Computed values

[N12] monoclinic ordered Hf0.5Zr0.5Ta2MoC3 (Pm) (remark: doubtful: it includes the strain energy of another functional's geometry): E_mix (ref. HfTa2MoC3 and ZrTa2MoC3, both R3m) = 0.801 meV per atom